Computed values

With r2SCAN, we obtain for substitutional tin on the antimony site (Sn_Sb) (site 2 of 3) in Au1 La2 Sb4 (space group P-4m2) (dopant: Sn, 25%) a D(E) averaged from about 0.4 eV below to about 0.4 eV above EF of 0.512 states/eV per atom.
Calculations on lead(IV) sulfide (space group Pa-3) with PET-MAD-S 1.6 (machine-learned potential) yield a formation enthalpy of -0.41 eV per atom.
With LDA, we obtain for the (110) face of Cr2 Mn3 V1 (space group P4/mmm) (9.9 Å thin film) a D(E) averaged from about 0.2 eV below to about 0.2 eV above EF of 1.153 states/eV per atom.
Calculations on substitutional cobalt on the copper site (Co_Cu) in chalcopyrite copper gallium telluride (1 out of 8) with HSE06 (remark: doubtful) yield a theoretical maximum bandgap in the neighbourhood of the Fermi energy of 0.816 eV. When undoped CuGaTe2 (chalcopyrite, I-42d) is measured, the band gap is 1.18 eV.